Relaxed structures from a DFT study of Ir on In's site in In3AlAs4 (P-43m)

They can include metastable forms and reference structures, such as a clean host or a free molecule. Learned potentials proposed many of the starting structures, and made any amorphous part.

A periodic cell (Al6As24In17Ir, net moment 2 μB), relaxed in DD-RSH-CAM:
48
Lattice="-5.9727 -5.9727 5.9727 -5.9727 5.9727 5.9727 -5.9727 0 -11.9455" pbc="T T T"
In -8.864 0.04 -8.966
As -7.221 1.517 -7.479
In -9.04 -2.989 -5.954
Al -11.893 0.019 -5.986
In -8.873 2.984 -5.993
Al -5.972 -0.008 -5.948
As -10.481 1.455 -4.56
As -10.693 -4.452 -4.459
As -13.163 -1.506 -4.462
As -7.449 -1.433 -4.543
As -4.56 1.436 -4.517
Ir -11.948 -2.987 -2.986
In -6.001 -2.992 -2.993
In -14.852 -0.043 -3.002
In -9.033 -0.044 -2.971
In -2.985 0 -2.987
In -11.943 2.989 -2.986
In -5.988 2.993 -2.949
As -10.729 -1.509 -1.513
As -16.437 -1.43 -1.426
As -4.552 -1.434 -1.44
As -7.434 1.396 -1.429
As -13.405 1.457 -1.411
As -10.523 4.53 -1.4
In -9.04 -2.981 -0.043
Al -11.995 0.018 0.015
Al -5.967 0.002 0.001
In -8.951 2.974 0.015
As -7.429 -1.44 1.394
As -10.52 1.418 1.435
As -4.508 1.43 1.425
As -7.391 4.535 1.441
As -13.396 -1.394 1.478
In -5.949 -2.982 2.948
In -15.021 0.041 2.994
In -8.956 -0.012 2.986
In -5.936 2.984 2.991
As -7.379 -4.538 4.516
As -4.518 -1.393 4.498
As -13.404 1.43 4.548
As -7.39 1.42 4.536
As -10.488 -1.436 4.579
In -8.873 -2.981 6.01
Al -11.95 0.002 5.976
In -8.965 2.974 5.953
As -10.479 1.397 7.4
As -7.392 4.527 7.374
Al -11.943 -0.007 11.925

A periodic cell (Al6As24In17Ir, charge -1, net moment 1 μB), relaxed in DD-RSH-CAM:
48
Lattice="-5.9727 -5.9727 5.9727 -5.9727 5.9727 5.9727 -5.9727 0 -11.9455" pbc="T T T"
In -8.821 0.072 -8.941
As -7.141 1.584 -7.559
Al -11.905 -0.018 -5.951
Al -6.033 0.023 -5.98
In -8.819 2.943 -6.029
In -9.086 -3.014 -5.946
As -10.758 -4.543 -4.571
As -10.47 1.457 -4.574
As -7.496 -1.414 -4.547
As -4.589 1.433 -4.528
As -13.074 -1.58 -4.402
Ir -11.694 -2.987 -2.989
In -6.048 -2.954 -2.971
In -14.791 -0.088 -3.031
In -3.002 0.009 -2.999
In -11.945 2.978 -2.996
In -9.089 -0.059 -2.929
In -5.992 3.001 -2.941
As -16.405 -1.484 -1.476
As -10.798 -1.414 -1.41
As -4.56 -1.427 -1.429
As -7.441 1.394 -1.428
As -13.414 1.464 -1.403
As -10.55 4.542 -1.399
In -9.091 -2.939 -0.05
Al -5.972 0.008 0.009
In -8.964 2.986 0.006
Al -12.002 0.088 0.091
As -7.432 -1.441 1.398
As -4.484 1.416 1.409
As -7.395 4.534 1.44
As -13.41 -1.39 1.49
As -10.523 1.476 1.493
In -5.943 -2.978 2.953
In -8.959 -0.011 3.002
In -15.074 0.055 2.956
In -5.93 2.95 2.969
As -7.382 -4.548 4.506
As -4.51 -1.377 4.492
As -13.453 1.438 4.549
As -10.484 -1.443 4.601
As -7.381 1.407 4.553
Al -5.96 5.885 5.869
In -8.818 -2.957 6.048
Al -11.965 0.013 5.968
In -8.975 2.961 5.962
As -10.479 1.375 7.412
As -7.398 4.524 7.364

A periodic cell (Al6As24In17Ir, charge -2, net moment 2 μB), relaxed in DD-RSH-CAM:
48
Lattice="-5.9727 -5.9727 5.9727 -5.9727 5.9727 5.9727 -5.9727 0 -11.9455" pbc="T T T"
In -8.858 0.07 -8.901
As -7.18 1.609 -7.592
As -10.497 -1.391 -7.411
Al -6.051 0.051 -6.021
In -8.857 2.908 -6.047
In -9.048 -3.034 -5.942
Al -11.963 -0.06 -5.906
As -7.47 -1.406 -4.559
As -10.496 1.434 -4.569
As -4.572 1.422 -4.552
As -10.684 -4.532 -4.547
As -13.146 -1.615 -4.369
Ir -11.674 -2.985 -2.986
In -6.034 -2.945 -2.978
In -14.824 -0.09 -3.047
In -2.997 0.012 -2.995
In -11.944 2.973 -2.998
In -9.063 -0.054 -2.933
As -16.433 -1.471 -1.461
As -10.7 -1.437 -1.421
As -4.556 -1.42 -1.419
As -13.4 1.443 -1.423
As -7.423 1.415 -1.438
As -10.544 4.558 -1.419
In -9.052 -2.931 -0.041
Al -11.966 0.047 0.043
Al -5.98 0.018 0.017
In -8.971 2.992 -0.009
As -13.401 -1.418 1.441
As -7.415 -1.436 1.424
As -4.497 1.414 1.417
As -7.398 4.535 1.434
As -10.528 1.474 1.476
In -15.029 0.039 2.924
In -11.956 -2.974 2.993
In -5.953 -2.977 2.994
In -8.965 0.003 3
In -5.939 2.953 2.979
As -7.402 -4.548 4.538
As -13.44 1.438 4.537
As -10.505 -1.437 4.577
As -7.388 1.408 4.564
Al -5.946 5.919 5.916
Al -11.966 0.021 5.96
In -8.969 2.97 5.979
In -8.86 -2.929 6.052
As -10.505 1.397 7.419
As -7.406 4.542 7.388

A periodic cell (Al6As24In17Ir, charge +4), relaxed in DD-RSH-CAM:
48
Lattice="-5.9727 -5.9727 5.9727 -5.9727 5.9727 5.9727 -5.9727 0 -11.9455" pbc="T T T"
As -7.24 1.582 -7.55
In -8.931 -2.942 -5.972
Al -11.894 -0.029 -5.956
Al -5.876 0.033 -6.023
In -9 3.027 -5.992
As -7.338 -1.394 -4.615
As -10.499 1.396 -4.551
As -4.557 1.483 -4.561
As -10.718 -4.37 -4.405
As -13.223 -1.587 -4.397
In -8.927 -0.043 -3.052
Ir -11.967 -2.98 -2.987
In -2.997 -0.003 -3.001
In -11.95 2.956 -3.003
In -6.001 2.969 -2.96
In -14.982 -0.041 -2.931
As -10.694 -1.587 -1.59
As -10.518 4.529 -1.463
As -4.555 -1.427 -1.444
As -13.404 1.409 -1.438
As -7.432 1.377 -1.432
In -8.927 -3.038 -0.034
Al -12.014 -0.025 -0.03
Al -5.983 -0.019 -0.013
Al -0.12 0.044 0.028
In -8.956 2.958 -0.003
As -13.391 -1.425 1.424
As -7.417 -1.437 1.391
As -10.521 1.356 1.366
As -7.407 4.538 1.427
As -4.612 1.433 1.455
In -5.96 -3.003 2.939
In -3.018 0 2.929
In -11.9 2.978 2.926
In -14.925 0.013 3.021
In -8.97 -0.029 2.977
In -6.03 2.977 3.03
As -7.412 -4.487 4.536
As -4.551 -1.432 4.537
As -13.324 1.437 4.499
As -10.521 -1.433 4.563
As -7.408 1.355 4.59
As -4.63 4.583 4.605
In -9.016 -3.039 5.982
Al -11.96 -0.021 5.968
In -8.988 2.958 5.952
As -10.504 1.376 7.386
As -7.413 4.529 7.414

A periodic cell (Al6As24In17Ir, charge -4), relaxed in DD-RSH-CAM:
48
Lattice="-5.9727 -5.9727 5.9727 -5.9727 5.9727 5.9727 -5.9727 0 -11.9455" pbc="T T T"
As -7.385 -1.403 -10.496
In -8.857 0.055 -8.816
As -7.138 1.57 -7.565
As -10.499 -1.418 -7.35
In -8.834 2.858 -6.07
Al -6.069 0.01 -5.988
In -9.063 -3.093 -5.866
Al -11.975 -0.019 -5.913
As -10.488 1.433 -4.553
As -4.545 1.408 -4.565
As -7.47 -1.439 -4.515
As -10.732 -4.436 -4.394
As -13.153 -1.549 -4.409
In -14.812 -0.06 -3.064
In -6.024 -2.964 -2.957
Ir -11.9 -2.946 -2.996
In -2.978 0.022 -2.978
In -11.935 2.959 -2.977
In -9.061 -0.061 -2.896
As -10.714 -1.537 -1.536
As -16.398 -1.448 -1.441
As -4.551 -1.408 -1.402
As -13.384 1.436 -1.4
As -7.378 1.441 -1.439
As -10.521 4.574 -1.426
In -9.053 -2.892 -0.067
Al -17.814 -0.01 0.024
Al -11.903 -0.013 -0.03
Al -5.958 0.052 0.047
In -8.957 3.001 -0.017
As -13.374 -1.435 1.39
As -7.403 -1.41 1.44
As -4.455 1.429 1.448
As -7.383 4.559 1.425
As -10.524 1.473 1.457
In -15.003 0.041 2.868
In -11.927 -2.957 2.959
In -5.971 -2.955 3.035
In -8.95 0.046 3.002
In -5.905 3.004 2.975
As -13.445 1.431 4.542
As -7.373 1.474 4.544
As -7.382 -4.568 4.583
As -10.503 -1.409 4.562
Al -11.951 0.051 5.951
In -8.949 3.002 6.006
In -8.845 -2.893 6.054
As -10.525 1.442 7.429

A periodic cell (Al6As24In17Ir, charge -3, net moment 1 μB), relaxed in DD-RSH-CAM:
48
Lattice="-5.9727 -5.9727 5.9727 -5.9727 5.9727 5.9727 -5.9727 0 -11.9455" pbc="T T T"
In -8.828 0.035 -8.883
As -7.153 1.517 -7.524
In -8.815 2.887 -6.052
Al -6.074 -0.028 -5.963
In -9.085 -3.077 -5.92
As -10.478 1.434 -4.579
As -4.567 1.402 -4.559
As -13.345 4.539 -4.57
As -10.736 -4.483 -4.473
As -7.497 -1.466 -4.515
As -13.088 -1.549 -4.443
In -14.777 -0.082 -3.082
Ir -11.885 -3.008 -2.992
In -6.04 -2.989 -2.963
In -2.982 0.009 -2.999
In -11.934 2.95 -2.997
In -9.083 -0.069 -2.913
As -16.376 -1.47 -1.479
As -10.759 -1.509 -1.521
As -4.551 -1.43 -1.432
As -13.392 1.437 -1.415
As -7.397 1.412 -1.446
As -10.538 4.545 -1.416
In -9.092 -2.922 -0.084
Al -17.82 -0.047 -0.041
Al -11.93 0.009 -0.003
Al -5.953 0.024 0.016
In -8.956 2.981 -0.018
As -13.38 -1.418 1.429
As -7.417 -1.44 1.394
As -4.444 1.411 1.413
As -7.381 4.538 1.417
As -10.523 1.461 1.46
In -15.047 0.032 2.898
In -5.891 2.978 2.947
In -11.936 -2.972 2.981
In -5.957 -2.979 2.975
In -8.948 0.008 2.981
As -7.368 -4.573 4.536
As -4.526 -1.413 4.526
As -13.456 1.411 4.544
As -7.373 1.454 4.508
As -10.482 -1.436 4.569
Al -11.952 0.021 5.945
In -8.805 -2.92 6.042
Al -5.978 -0.007 5.978
In -8.95 2.978 5.969
As -10.496 1.402 7.402

A periodic cell (Al6As24In17Ir, charge +3, net moment 1 μB), relaxed in DD-RSH-CAM:
48
Lattice="-5.9727 -5.9727 5.9727 -5.9727 5.9727 5.9727 -5.9727 0 -11.9455" pbc="T T T"
As -7.257 1.582 -7.55
As -10.573 4.588 -7.337
In -8.951 -2.938 -5.975
Al -11.884 -0.023 -5.957
Al -5.884 0.041 -6.018
In -8.971 3.034 -5.982
As -7.355 -1.391 -4.612
As -10.492 1.416 -4.553
As -4.552 1.469 -4.542
As -10.681 -4.376 -4.396
As -13.222 -1.585 -4.4
Ir -11.958 -2.979 -2.985
In -8.939 -0.037 -3.046
In -2.99 -0.005 -2.995
In -11.945 2.976 -2.996
In -5.993 2.98 -2.953
In -14.954 -0.036 -2.934
As -10.679 -1.584 -1.582
As -4.55 -1.434 -1.446
As -13.4 1.425 -1.428
As -7.434 1.383 -1.435
As -10.51 4.529 -1.445
In -8.939 -3.043 -0.03
Al -12.011 -0.022 -0.025
Al -5.983 -0.019 -0.016
Al -0.099 0.05 0.035
In -8.948 2.964 0.006
As -13.392 -1.412 1.443
As -7.422 -1.44 1.391
As -10.514 1.364 1.375
As -4.602 1.432 1.449
As -7.4 4.534 1.437
In -5.954 -2.995 2.939
In -2.989 0.019 2.928
In -11.91 2.982 2.925
In -14.938 0.027 3.033
In -8.961 -0.028 2.981
In -6.008 2.984 3.038
As -7.402 -4.501 4.526
As -4.536 -1.418 4.523
As -13.32 1.434 4.515
As -10.504 -1.436 4.57
As -7.402 1.364 4.587
In -8.99 -3.044 5.987
Al -11.946 -0.02 5.98
In -8.979 2.963 5.951
As -10.488 1.381 7.395
As -7.412 4.529 7.405

A periodic cell (Al6As24In17Ir), relaxed in DD-RSH-CAM with forces of up to 0.11 eV/Å left:
48
Lattice="-5.9727 -5.9727 5.9727 -5.9727 5.9727 5.9727 -5.9727 0 -11.9455" pbc="T T T"
In -8.833 0.092 -9.012
As -7.189 1.657 -7.61
As -10.444 -1.364 -7.472
In -9.025 -2.988 -5.985
Al -5.983 0.081 -6.016
In -8.861 2.994 -6.013
Al -11.864 -0.064 -5.928
As -10.742 -4.492 -4.589
As -7.466 -1.374 -4.586
As -10.462 1.444 -4.565
As -4.583 1.451 -4.516
As -13.12 -1.653 -4.366
Ir -11.676 -2.978 -2.978
In -6.022 -2.932 -2.994
In -14.817 -0.11 -2.987
In -3.007 -0.006 -3.006
In -11.94 2.988 -3.007
In -9.071 -0.072 -2.939
In -6.017 2.989 -2.929
As -10.787 -1.45 -1.38
As -4.551 -1.431 -1.422
As -13.387 1.442 -1.418
As -7.463 1.384 -1.418
As -10.549 4.555 -1.415
In -9.036 -2.955 -0.007
Al -5.989 -0.011 -0.001
In -8.977 2.993 0.006
Al -12.002 0.077 0.104
As -7.42 -1.434 1.426
As -4.532 1.413 1.395
As -7.4 4.52 1.444
As -13.421 -1.381 1.504
As -10.518 1.464 1.487
In -5.918 -2.982 2.951
In -8.97 -0.019 3.019
In -15.068 0.084 2.969
In -5.966 2.917 2.99
As -7.388 -4.54 4.485
As -13.428 1.458 4.539
As -4.515 4.492 4.512
As -10.499 -1.454 4.605
As -7.386 1.358 4.602
Al -5.981 5.922 5.868
In -8.862 -3.003 6.022
Al -11.966 0.006 5.977
In -8.976 2.95 5.972
As -7.388 4.529 7.35
As -10.464 1.353 7.422

A periodic cell (Al6As24In17Ir, charge -2), relaxed in DD-RSH-CAM:
48
Lattice="-5.9727 -5.9727 5.9727 -5.9727 5.9727 5.9727 -5.9727 0 -11.9455" pbc="T T T"
In -8.78 0.05 -8.92
As -7.1 1.486 -7.48
In -8.773 2.916 -6.039
In -9.129 -3.054 -5.929
Al -6.058 -0.063 -5.913
As -10.458 1.458 -4.589
As -10.793 -4.51 -4.503
As -13.021 -1.504 -4.487
As -7.527 -1.48 -4.5
As -4.583 1.41 -4.532
In -14.744 -0.088 -3.072
Ir -11.897 -3.005 -2.996
In -6.049 -2.994 -2.955
In -2.981 0.01 -3
In -11.935 2.96 -2.997
In -5.976 2.999 -2.954
In -9.119 -0.076 -2.915
As -16.351 -1.482 -1.49
As -10.837 -1.478 -1.484
As -4.553 -1.432 -1.441
As -7.422 1.386 -1.439
As -13.411 1.459 -1.4
As -10.543 4.527 -1.391
In -9.128 -2.936 -0.086
Al -11.972 0.05 0.046
Al -5.948 0.014 0.009
In -8.949 2.971 -0.003
As -7.428 -1.451 1.372
As -4.429 1.413 1.401
As -7.38 4.536 1.423
As -13.393 -1.392 1.481
As -10.521 1.462 1.476
In -5.938 -2.981 2.936
In -15.091 0.045 2.935
In -5.88 2.975 2.935
In -8.945 -0.011 2.979
As -7.348 -4.565 4.506
As -4.509 -1.389 4.478
As -7.373 1.458 4.488
As -10.466 -1.445 4.587
As -13.467 1.413 4.554
Al -5.933 0.039 5.926
In -8.766 -2.937 6.04
Al -11.954 0.011 5.951
In -8.959 2.967 5.952
As -7.368 4.52 7.349
As -10.471 1.376 7.395
Al -11.864 -0.077 11.861

A periodic cell (Al6As24In17Ir, charge -1, net moment 3 μB), relaxed in DD-RSH-CAM:
48
Lattice="-5.9727 -5.9727 5.9727 -5.9727 5.9727 5.9727 -5.9727 0 -11.9455" pbc="T T T"
In -8.913 0.032 -8.924
As -7.287 1.53 -7.505
As -10.505 -1.415 -7.397
Al -5.99 0.031 -6.004
In -8.913 2.954 -6.01
Al -11.926 -5.941 -5.938
In -9.002 -3.018 -5.938
Al -11.948 -0.029 -5.933
As -7.414 -1.416 -4.565
As -10.501 1.432 -4.552
As -4.542 1.432 -4.551
As -10.628 -4.439 -4.437
As -13.259 -1.529 -4.443
Ir -11.945 -2.981 -2.985
In -5.988 -2.984 -3.006
In -14.883 -0.045 -3.005
In -9.002 -0.045 -2.969
In -2.985 0.006 -2.987
In -11.942 2.981 -2.986
As -10.629 -1.528 -1.53
As -16.472 -1.413 -1.406
As -4.548 -1.431 -1.431
As -13.384 1.432 -1.42
As -7.409 1.414 -1.442
As -10.513 4.551 -1.427
In -9 -2.961 -0.048
Al -11.939 -0.029 -0.038
Al -5.971 0.01 0.007
In -8.956 2.981 -0.006
As -13.383 -1.416 1.424
As -7.408 -1.438 1.416
As -1.428 -1.424 1.429
As -10.52 1.416 1.417
As -4.527 1.428 1.436
As -7.394 4.539 1.433
In -11.95 -2.98 2.981
In -5.962 -2.982 2.991
In -14.974 0.034 2.95
In -8.956 -0.003 2.987
In -5.95 2.99 3.006
As -13.386 1.428 4.537
As -7.399 -4.541 4.55
As -10.507 -1.435 4.558
As -7.391 1.416 4.555
In -8.915 -2.961 6.017
Al -11.946 0.009 5.969
In -8.958 2.981 5.975
As -10.504 1.414 7.414
